DFT results

r2SCAN+rVV10 gives CuGeAsTe (P2₁/c, no. 14) a shear modulus of 12 GPa and a tensile modulus of 32 GPa.
r²SCAN predicts that LiSr6Mg23 (Fm-3m) has a shear modulus of 19 GPa and a tensile modulus of 47 GPa.
r2SCAN+rVV10 predicts that AgO2 (P-3m1) has a shear modulus of 36 GPa and a tensile modulus of 95 GPa.
r²SCAN gives Mg₁₄CdZnO₁₆ (P4/mmm, no. 123) a shear modulus of 119 GPa and a tensile modulus of 289 GPa.
r2SCAN+rVV10 gives Cu₄Mn₁₃Al₁₁Te₃₂ (P3m1, no. 156) a shear modulus of 15 GPa and a tensile modulus of 40 GPa.
r²SCAN gives YTaNb₂O₆ (Amm2, no. 38) a shear modulus of 104 GPa and a tensile modulus of 260 GPa.
r²SCAN gives inverse spinel MgIn₂O₄ (P4₁22, no. 91) a shear modulus of 58 GPa and a tensile modulus of 155 GPa.
r²SCAN predicts that Sc₆Si₁₀O₂₉ (P-1, no. 2) has a shear modulus of 67 GPa and a tensile modulus of 170 GPa.
r²SCAN gives Al₄BCP (Imma, no. 74) a shear modulus of 96 GPa and a tensile modulus of 230 GPa.
r²SCAN gives ZnGe₈S (Imm2, no. 44) a shear modulus of 49 GPa and a tensile modulus of 120 GPa.
r²SCAN gives AgAu₂Ge₂Si₃P₆ (I-42m, no. 121) a shear modulus of 47 GPa and a tensile modulus of 119 GPa.
r²SCAN gives CoGaAl (Pnma, no. 62) a shear modulus of 69 GPa and a tensile modulus of 172 GPa.
r2SCAN+U gives WMoO₄ (I4₁md, no. 109) a shear modulus of 97 GPa and a tensile modulus of 254 GPa.
r²SCAN gives LaNiSbO₆ (P312, no. 149) a shear modulus of 60 GPa and a tensile modulus of 160 GPa.
r²SCAN gives GdFeNi (Imma, no. 74) a shear modulus of 44 GPa and a tensile modulus of 117 GPa.
r2SCAN+rVV10 predicts that Hg2GeTe4 (Pc) has a shear modulus of 16 GPa and a tensile modulus of 40 GPa.